Simulation summary

am-InGaZnO4, Ga atom (bonded to 4 O at 1.79 to 1.89 Å), melt-quench model no. 7, without defects; LAK on r2SCAN geometries (remark: such values missed their lab check; a learned potential made the glass); ⁷¹Ga NMR quadrupolar coupling parameter C_Q: -17.9 MHz